First-principles data

| Formula | Case | Method | Remark | Result |
|---|---|---|---|---|
| Si2H6 adsorbed on the hydroxylated (0001) surface of α-Al2O3, with 15.3 bridging OH groups per nm² | coverage 0.73 per nm², intact | RPBE-D3//r2SCAN+rVV10 | not checked against measurements | adsorbate binding energy E_b (more negative = stronger binding) -0.42 eV |
| BuOH adsorbed on dried amorphous SiO2, with strained, exposed Si and 1.4 free OH per nm² | coverage 0.69 per nm², intact | HSE06-D3//r2SCAN+rVV10 | the same calculation in r2SCAN+rVV10 missed its lab check; one small patch, and a learned potential made the glass; the surface is metastable, as it has a lower form | adsorbate binding energy E_b (more negative = stronger binding) -1.59 eV |
| AlMe2Cl adsorbed on bare wurtzite ZnO(10-10) | coverage 0.75 per nm², intact | RPA@PBEsol//r2SCAN+rVV10 | not checked against measurements; counts from the monomer, though the vapour can be largely dimers; at best metastable, as a reacted form is lower in r2SCAN+rVV10 | adsorbate binding energy E_b (more negative = stronger binding) -2.58 eV |
| MoOCl4/(2×2)-O/Ru(0001) with a quarter monolayer of hcp-site O | coverage 0.99 per nm², intact | r2SCAN+rVV10 | not checked against measurements; at best metastable, as a reacted form is lower in r2SCAN+rVV10 | adsorbate binding energy E_b (more negative = stronger binding) -3.52 eV |
| N adatom on β-Si3N4(0001) bearing 6.0 OH and 6.0 NH groups per nm² | coverage 0.67 per nm² | ωB97M-V//r2SCAN+rVV10 | not checked against measurements; the surface is metastable, as it has a lower form; a bond of the surface opens | adsorbate binding energy E_b (more negative = stronger binding) -1.25 eV; adsorption energy relative to ½ N2 3.76 eV |
| HNMe2 adsorbed on hydroxylated monoclinic HfO2(-111), with 2.3 terminal OH and 2.3 bridging OH per nm² | coverage 0.76 per nm², intact | rev-vdW-DF2//r2SCAN+rVV10 | not checked against measurements | adsorbate binding energy E_b (more negative = stronger binding) -1.35 eV |
| Pt(MeCp)Me3 adsorbed on Si(100)-(2×1), with one F on each dimer atom | coverage 0.85 per nm², intact | RPBE-D3//r2SCAN+rVV10 | not checked against measurements | adsorbate binding energy E_b (more negative = stronger binding) -0.44 eV |
| BHBr2 adsorbed on Mo(110) | - | RPBE//rev-vdW-DF2 | the same calculation in rev-vdW-DF2 missed its lab check; some starts fell apart, so it may be short-lived | adsorption energy ΔE_ads (exothermic negative) -1.74 eV; formation energy E_f with respect to gaseous HBr, BH3 and H2 -3.17 eV |